Calculated properties

With DFT-r2SCAN, we obtain for cubic Be<sub>4</sub>O<sub>3</sub>S [P-43m] an average ε<sub>∞</sub> of 3.645, a directionally averaged long-wavelength refractive index of 1.909 and an optical anisotropy Δn (n<sub>e</sub> − n<sub>o</sub>) of 0.000.

Calculations on tetragonal ordered AlP<sub>0.25</sub>As<sub>0.5</sub>Sb<sub>0.25</sub> [P-42m] with GAM (remark: doubtful) yield an average ε<sub>∞</sub> of 9.705 and a directionally averaged long-wavelength refractive index of 3.115.